sodium copper niobium sulfide (NaCuNb2S4) [P2/m], ion: Na, by: vacancy, directions: 1 by a learned potential (on structures that it relaxed and DFT didn't) => Em(V_Na) along the lowest-barrier path (MLIP) 0.73 eV
Ti3V3BP2 [P-62m] by r2SCAN => net spin moment 0.28 μB/atom
cobalt beryllium carbide (CoBe4C) [Cmcm] by r2SCAN => mass per unit volume 3.88 g/cm3, formation energy with respect to competing phases 41 meV/atom, cohesive energy 4.80 eV atom⁻¹, D(EF) 0.09 per eV per atom
IrCuAu2Be2 [P4/mmm] by r2SCAN => shear modulus μ 64 GPa, E-modulus 172 GPa
Na2ReCl6 [R-3] by r2SCAN+rVV10 => mean atomic volume 24.0 Å3/atom
cesium cadmium arsenide (CsCdAs) [P4/nmm] by HSE06 => theoretical band gap 0.80 eV
ScCu4In [F-43m] by PBE => ΔHf -0.27 eV atom⁻¹
rubidium cadmium oxide (Rb6CdO4) [P63mc] by r2SCAN+rVV10 => mean atomic volume 21.9 Å3/atom
Y4NiMn3O12 [P-1] by r2SCAN+U => net spin moment 0.65 μB/atom
CuSe2Br [P21/c] by HSEsol => net spin moment 0.00 μB/atom
copper cobalt oxide (Cu2CoO3) [Pmmn] by r2SCAN => net spin moment 0.00 μB/atom
Ti-Cr-Be compound TiCrBe2 [P4/mmm] by r2SCAN => shear modulus μ 72 GPa, E-modulus 178 GPa
FeTaO4 [P2/c] by HSE06 => theoretical minimum vertical gap between the valence and conduction bands 4.05 eV
AsOF [P31] by r2SCAN => ΔHf -1.68 eV atom⁻¹
Sr2Cr(BO3)2 [C2/m] by r2SCAN+rVV10 (remark: the magnetic order is undecided) => net spin moment 0.36 μB/atom
TaOI2 [C2/m] by r2SCAN+D4 => mass per unit volume 6.83 g/cm3, formation energy with respect to competing phases -16 meV/atom